Computed values

With r2SCAN, we obtain for Au2 F3 Ta1 in P1 a magnetic moment of 0.00 μB/atom.
With r2SCAN, we obtain for Al2 Fe1 Sc1 in Cmcm (remark: the magnetic order is undecided) a magnetic moment of 0.00 μB/atom.
With r2SCAN, we obtain for Cu3 Sn2 in P-6m2 a magnetic moment of 0.00 μB/atom.
With r2SCAN, we obtain for Mn4 Si3 in R-3 a magnetic moment of 1.45 μB/atom.